Computed values

formula	system	theory	remark	electron-impact ionization rate coefficient (Maxwellian electrons, kT = 2 eV) [m³/s]	electron-impact ionization rate coefficient (Maxwellian electrons, kT = 3 eV) [m³/s]	electron-impact ionization rate coefficient (Maxwellian electrons, kT = 5 eV) [m³/s]	electron-impact ionization rate coefficient (Maxwellian electrons, kT = 10 eV) [m³/s]
gaseous MgCp(NHMe)	name: (cyclopentadienyl)(methylamido)magnesium	binary-encounter-Bethe (BEB) theory on G0W0 levels//ωB97X-D3(BJ)	not checked against measurements	1.1e-15	6.6e-15	3.5e-14	1.6e-13